Calculations on the (110) facet of C1 Cr1 Mn2 (space group Cmcm, No. 63) (slab thickness = 7.6 Å) with MACE-MPA-0 (machine-learned potential) yield a surface energy per unit area of 3.09 J/m^2.
Calculations on the (010) facet of C3 Mo2 W4 (space group Cm, No. 8) (slab thickness = 4.5 Å) with r2SCAN meta-GGA yield a vacuum work function of 4.32 eV.
Calculations on Cr1 Nb1 (space group Pm-3m, No. 221) with r2SCAN meta-GGA yield a volume per atom of 14.7 A^3/atom.
With MN12-SX, we obtain for the neutral Va_Te defect (next to 2 Cd and 2 Hg) in Cd3 Hg1 Te4 (space group Pmm2, No. 25) (32-atom simulation cell) a calculated largest eigenvalue gap in the neighborhood of the Fermi level of 1.374 eV and a calculated HOMO-LUMO gap of 1.374 eV. In the lab, Cd0.75Hg0.25Te (alloy, F-43m) shows an optical gap of 1.15 eV (film, electrodeposited as x = 0.72, annealed at 300 C with Hg loss, optical absorption).